Computed values

| compound | symmetry | case | functional | density of states within about 0.2 eV of the Fermi level [states/eV per atom] |
|---|---|---|---|---|
| Ni2Ga2Al | - | (11-20) film, about 8 Å thick (on the ordered crystal's own axes), with In for the outermost Al | HISS | 0.310 |
| V3SiC | Cmcm | (110) surface, 11.5 Å film | r2SCAN meta-GGA | 0.663 |